Calculated properties

Zn2Ga4O7F in R3m, no. 160; r2SCAN, for the best-conducting or the mean polarisation; photon energy at which transitions between bands give an ε2 of 1 for the best-conducting or the mean polarisation 0.59 eV; energy of the lowest plasmon for the best-conducting or the mean polarisation 1.85 eV
Mg30CoTiO32 in P4/mmm, no. 123; Boltzmann equation in r2SCAN+U; mean width of the phonons, as a share of their frequency, at 300 K by the Boltzmann equation in r2SCAN+U 0.80 %
CdAl2O4 in R-3, no. 148, wavelength: 213, thickness: 1000, diameter: 30, bias: 2, gap: HSE06, bands: semilocal; a photodiode's simulation (drift-diffusion, with HSE06's gap and AMSET on r2SCAN's bands); photodiode bandwidth 10.75 GHz; quantum efficiency at 213 nm 100 %; bandwidth-efficiency product 10.75 GHz; saturation current density 802.4 A/cm²
Ga5As5H5IBr4 in Cm, no. 8; r2SCAN+rVV10; formation energy -0.40 eV/atom
Sn2As5 in P-1; r2SCAN (remark: without scattering by electrons; metallic, and in good metals electrons carry most of the heat; the lattice part leaves out scattering by electrons, so may be too high); lattice thermal conductivity along a at 300 K by the Boltzmann equation in r2SCAN 1.50 W/(m K); lattice thermal conductivity along b at 300 K by the Boltzmann equation in r2SCAN 3.12 W/(m K); lattice thermal conductivity along c at 300 K by the Boltzmann equation in r2SCAN 3.09 W/(m K); mean lattice thermal conductivity with one isotope of each element at 300 K by the Boltzmann equation in r2SCAN 2.67 W/(m K); lattice thermal conductivity in its best direction at 300 K by the Boltzmann equation in r2SCAN 3.67 W/(m K)
La6YS8 in Fm-3m, no. 225; r2SCAN+rVV10; magnetic moment 0.00 μB/atom
ZnInGeAs3 in C222_1, no. 20; r2SCAN+rVV10; formation energy -0.24 eV/atom
NiMn5N5 in P4/nmm, no. 129; r2SCAN; volume 9.4 Å³/atom
Cs2Ni2O3 in C2/m, no. 12; HSE06; formation energy -1.19 eV/atom
cubic Mn3Ga in Fm-3m; OFR2; formation energy -0.10 eV/atom
GaHfNI in Cmcm; r2SCAN+rVV10; magnetic moment 0.00 μB/atom
YAl(BO3)2 in R-3; r2SCAN; calculated band gap 6.14 eV
DyYbMg4Cd2 in P-4m2, no. 115; r2SCAN, at 300 K with vibrations; volume at 300 K with vibrations by r2SCAN 23.80 Å³ per atom
Sc6Si10O29 in P-1, no. 2; HSE06; calculated band gap 6.46 eV
Pd2PtP4S2 in P21/c, (100) surface; r2SCAN+rVV10; ionization potential 5.84 eV
P4Se3 in R3m, no. 160, temperature: 600, bands: hse06, doping: 21; r2SCAN's bands fitted to HSE06's (with spin-orbit coupling); band gap of the bands used, in HSE06 with spin-orbit coupling, negative for an overlap 2.35 eV
Na3As in Fm-3m, no. 225; r2SCANh; formation energy -0.52 eV/atom [observed: Na3As (P63/mmc): formation enthalpy -205.02 kJ/mol (single crystal, 298.15 K)]
Al2Sn2O7 in Fd-3m, no. 227; r2SCAN; formation energy -2.23 eV/atom
KHg2AlTe4 in P3_121, no. 152, (0001)-oriented surface; r2SCAN (remark: may be polar); surface energy 0.28 J/m2
InAlO3 in P6_3/mmc, no. 194, temperature: 300, grain: 20, mass of: In, mass: 69.7; Boltzmann equation in PET-MAD, on a structure that the potential relaxed and DFT didn't, with In's mass set to 69.7; mean lattice thermal conductivity at 300 K by the Boltzmann equation in a learned potential, with one element's mass changed 33.00 W/(m K); lattice thermal conductivity in its best direction at 300 K by the Boltzmann equation in a learned potential, with one element's mass changed 36.22 W/(m K); lattice thermal conductivity in its worst direction at 300 K by the Boltzmann equation in a learned potential, with one element's mass changed 26.55 W/(m K); ratio of the best direction's lattice thermal conductivity to the worst's at 300 K by the Boltzmann equation in a learned potential, with one element's mass changed 1.36; mean lattice thermal conductivity with one isotope of each element at 300 K by the Boltzmann equation in a learned potential, with one element's mass changed 33.07 W/(m K); mean width of the phonons, as a share of their frequency, at 300 K by the Boltzmann equation in a learned potential, with one element's mass changed 1.01 %
Ag2O3 in Fdd2, no. 43; r2SCAN+U; magnetic moment 0.00 μB/atom
NbS2 in C2/m, no. 12, start: r²SCAN; G0W0@r2SCAN; lifetime of electrons at 2 eV by G0W0 2.5 fs; inelastic mean free path of electrons at 2 eV by G0W0 0.5 nm; lifetime of holes at 2 eV by G0W0 6.0 fs; inelastic mean free path of holes at 2 eV by G0W0 2.5 nm; inelastic mean free path of electrons at 5 eV by G0W0 0.7 nm
GaRh3O6 in R-3, no. 148; r2SCAN; volume 10.4 Å³/atom
Si13As9 in C2/m, no. 12, (0 0 1)-oriented surface; r2SCAN; surface energy 0.22 J/m2
Ti5SnTe2 in I4/mcm, no. 140; r2SCAN+rVV10; volume 18.4 Å³/atom
CaPbLuTaO6 in P21, (001) surface; r2SCAN; surface energy 0.78 J/m2
ScTe in R-3m, no. 166; r2SCAN+rVV10; density 5.69 g/cm³; energy above competing phases 13 meV/atom; cohesive energy 4.71 eV/atom; states at Fermi level 0.72 per eV per atom [observed: ScTe (hexagonal, P63/mmc): density 5.65 g/cm³ (298 K)]
Na2SnS3 in C2/m; r2SCAN; density 3.40 g/cm³; energy above competing phases -41 meV/atom; cohesive energy 3.41 eV/atom [observed: Na2SnS3 (α (low-temperature), monoclinic, C2/c): density 3.39 g/cm³ (experimental density)]
MoO3 in R3, no. 146, temperature: 900, bands: hse06, carriers: electrons, doping: 19; strained cells' stresses (r2SCAN); longitudinal modulus, as AMSET was given it 64 GPa
KBC5 in Amm2; HSE06; magnetic moment 0.00 μB/atom
Lu3TaO7 in C2221; r2SCAN; share of the positive part of the expansion at 300 K that modes with a negative Grüneisen parameter cancel, by r2SCAN 26 %; mean linear thermal expansion at 300 K in the full quasi-harmonic approximation by r2SCAN 4.3 10⁻⁶/K
AlF3 in P4/nmm; DD-r2SCANH; calculated band gap 14.68 eV [observed: AlF3 (R-3c): band gap 11.0 eV (approximate value)]